Computed values

Compound & Case & Functional & Remark & Shortest Cu-N distance from the solute [Å] & Shortest Cu-Ir distance from the solute [Å] & Bader charge of the Cu solute [e] & Voronoi volume of the Cu solute [Å³] \\
\hline
Cu at the Ir(111)/TaN(0001) coincidence interface with N-terminated WC-type TaN & lowest-energy site, one solute atom per 1.02 nm², 16:13 surface unit cell match, twist angle 13.9°, TaN strain 2.7% and 2.7% & DFT (r2SCAN) & an idealized interface, with no sites tried inside the TaN & 2.28 & 2.52 & 0.50 & 14.1 \\